Simulation summary

At the r²SCAN+rVV10 level, ZnGaSnSb$_{3}$ (Imm2) shows an elastic constant C$_{44}$ of 36.4 GPa, an elastic constant C$_{55}$ of 36.5 GPa and an elastic constant C$_{66}$ of 19.9 GPa.

According to r2SCAN meta-GGA, Sr$_{3}$Pt$_{2}$Ga$_{4}$ (C2/m) has an unscreened Drude plasma energy of 4.25 eV, a smallest eigenvalue of the unscreened plasma frequency tensor of 3.09 eV, a lowest plasmon energy of 11.44 eV, a plasmonic figure of merit −ε′/ε″ at 633 nm of 0.99, a solar absorptance at zero transmittance of 38 % and a visible light transmission (VLT) through a 10 nm film of 43 %.

According to r2SCAN meta-GGA, Mg$_{3}$Ga$_{6}$Al (Immm) has a shear elastic modulus of 13.7 GPa, a Young modulus of 38.0 GPa, a transverse contraction ratio of 0.39, a density of 4.66 g/cm^3, a K of 55.8 GPa and a Ranganathan–Ostoja-Starzewski anisotropy index of 2.3.

At the r2SCAN meta-GGA level, La$_{3}$ScSn$_{2}$ (Immm) shows a calculated bandgap energy of 0.0 eV.

According to r2SCAN meta-GGA, Sc$_{2}$Zn$_{2}$In (Cmmm) has a calculated bandgap energy of 0.0 eV.

At the HSE06 hybrid DFT level, CuCdCr4Se8 (F-43m) shows a calculated bandgap energy of 0.0 eV.

At the r2SCAN meta-GGA level, Ti$_{2}$Co$_{2}$IrPtAl$_{2}$ (P$\bar{4}$m2) shows a local magnetic moment on Ir of 0.08 μ_B and a local magnetic moment on Pt of -0.04 μ_B.

At the r2SCAN meta-GGA level, K2EuP4O12 (I-4) shows an occupation n_3p per P atom of 0.8, a band center ε_3p − E$_{VBM}$ of occupied P states of -9.38 eV, an occupation n_2p per O atom of 4.6 and a band center ε_2p − E$_{VBM}$ of occupied O states of -7.72 eV.